CsAcS2 in R-3m, sulfur-site arsenic, 1-in-14 replacement by PBEsol+SOC -> total magnetization of the cell 0.958 μB, largest atomic spin magnetic moment 0.285 μB, largest single-atom μ_orb (magnitude) 0.051 μB
Ge3BiGaTe6 in Cm, neutral germanium vacancy (site 1 of 3), 33-site supercell by HSE06 -> density of electronic states g(E) within roughly 0.4 eV on either side of the Fermi level 0.333 states/eV per atom
V3W6Cr2(110) surface in C2/m, 4.2 Å thick layer by HSE06 (remark: doubtful: it includes the strain energy of another functional's geometry) -> E_surf 3.51 J/m²
ScAsSe(001) surface in Pnma, 9.0 Å thick layer by HISS -> electron affinity 4.33 eV
GaAlAsSb in P2/m by r²SCAN -> mean atomic volume 26.6 Å³ per atom
CrPd5Ru3 in Imm2 by r²SCAN -> density of electronic states g(E) within roughly 0.4 eV on either side of the Fermi level 1.014 states/eV per atom
IrAg8 in I4/mmm, neutral silver vacancy (next to 10 Ag and 2 Ir), 27-site supercell by r²SCAN -> avg. 1NN radial relaxation around the defect (+ outward, − inward) -0.043 angstrom, maximum displacement of a host atom from its unrelaxed position 0.165 angstrom
ScTiIrNi(110) surface in F-43m, 10.9 Å thick layer by rev-vdW-DF2 (remark: doubtful: it includes the strain energy of another functional's geometry) -> E_surf 1.70 J/m²
NiTeS2 in R-3m, neutral sulfur vacancy, 28-atom supercell, elemental reference states by HSE06 (remark: doubtful: it includes the strain energy of another functional's geometry) -> defect formation energy -1.89 eV
MgRh2 in P63/mmc by PET-OMAD-S (machine-learned potential) -> C44 29.46 GPa, isotropic Poisson ratio (VRH) 0.360, polycrystalline P-wave velocity 5.431 km/s, speed of sound (shear waves, polycrystal) 2.543 km/s, ΘD (elastic) 341.9 K
TiCu2Al4 in R3m by HSE06 -> calculated band gap 0.00 eV
Ti4Nb3Pt2, (10-10)-oriented slab, ~8 Å thick, indexed on the ordered crystal's axes, outermost Pt replaced by Pd by r²SCAN -> work function Φ 3.81 eV
zinc-blende ZnS in F-43m, Mn substituting for Zn, 1 in 16 by PET-OMat-S+D3(BJ) (machine-learned potential) -> ΔE_sub 0.37 eV
Cs2KRbHg2Te2 in P4222 by HSE06 -> ρ_calc 5.040 g/cm3, mean NN distance 3.772 angstrom, length of lattice vector a 8.823 angstrom, cell parameter along the c axis 8.860 angstrom, average nearest-neighbor distance around Rb (CN = 8) 3.722 angstrom, average nearest-neighbor distance around K (CN = 8) 3.828 angstrom
VW8Mo4 in R-3m, (10-11) surface, 3.8 Å film by r²SCAN -> work function Φ 4.19 eV
K2NaMnCl6 in I4/m, neutral chlorine vacancy (2-fold site), 30-site supercell by PBEsol+DMFT -> largest persistent d-electron local moment in the paramagnet 4.802 μB, largest instantaneous d-shell moment m_inst 4.821 μB
MoRh4Pt4(110) surface in I4/mmm, 11.5 Å thick layer by PBEsol -> work function Φ 5.24 eV
ZnAl2O4 spinel, zinc-site rhenium, 1-in-8 replacement by r²SCAN (remark: doubtful: a missing or small moment may come from starting with too little spin, or none) -> length of lattice vector a 8.116 angstrom, ⟨dNN⟩ (dopant site, 4-fold coordination) 2.057 angstrom, change in average atomic volume 1.313 %
AgGa2Se4 in I-4, gallium-site aluminum (site 1 of 2), 1-in-10 replacement by LDA (remark: doubtful: it includes the strain energy of another functional's geometry) -> ΔE_sub -0.64 eV
Hf4CN in Cmmm, (010) surface, 15.1 Å film by MACE-MPA-0 (machine-learned potential) -> E_surf 1.96 J/m²
TaW2Mo2 in R-3m by r2SCAN-L -> density of electronic states g(E) within roughly 0.2 eV on either side of the Fermi level 0.422 states/eV per atom
TaNb3C4 in Pm-3m by PET-OMAD-S (machine-learned potential) -> mean atomic volume 11.0 Å³ per atom
InGa3Al2N6 in C2, nitrogen-site oxygen (site 1 of 3), 1-in-18 replacement by HSE06 -> calculated widest band gap in the vicinity of the Fermi level 2.764 eV, calculated gap between the highest occupied and lowest unoccupied levels 0.000 eV
CaMgCu in P-62m by r²SCAN -> length of lattice vector a 7.572 angstrom, cell parameter along the c axis 4.109 angstrom, ρ_calc 3.123 g/cm3, mean NN distance 2.900 angstrom, shortest nearest-neighbor distance 2.752 angstrom